With r²SCAN+D4, we obtain for Cl4SW (space group I4, No. 79) an enthalpy of formation of -1.00 eV per atom.
Calculations on nevskite (BiSe) with r2SCAN yield an enthalpy of formation of -0.35 eV per atom. When it is measured, the formation enthalpy is -44 kJ/mol, or -0.228 eV/atom (298.15 K, solution calorimetry).
With r2SCAN, we obtain for Br2Cs3I7Sb2 (space group C2, No. 5) an enthalpy of formation of -1.05 eV per atom.
With r²SCAN+rVV10, we obtain for stibnite (S3Sb2) an enthalpy of formation of -0.32 eV per atom. In experiments on it, the formation enthalpy is -35.7 kcal/mol (291 K).